{"formula": "As4Co3La2Ru", "sg": "P-4m2, No. 115", "xc": "r2SCAN + spin-orbit coupling", "MAE density [MJ/m³]": -0.22, "MCA energy [meV per magnetic atom]": -0.23}
{"formula": "IrNi2Zn4", "sg": "I4/mmm, No. 139", "xc": "DFT-r2SCAN", "G-modulus [GPa]": 62.6, "Young's modulus (Y) [GPa]": 166, "Poisson ratio": 0.32, "theoretical density [g/cm^3]": 9.85, "K [GPa]": 156, "Ranganathan–Ostoja-Starzewski anisotropy index": 2.5}
{"formula": "Mn2FeGe5", "sg": "P-4n2", "xc": "DFT-r2SCAN", "G-modulus [GPa]": 74.9, "Young's modulus (Y) [GPa]": 174, "Poisson ratio": 0.16, "theoretical density [g/cm^3]": 7.59, "K [GPa]": 84.2, "Ranganathan–Ostoja-Starzewski anisotropy index": 0.07}
{"formula": "AgErP2Se6", "sg": "P-31c, No. 163", "xc": "r2SCAN+rVV10", "V/N [A^3/atom]": 25}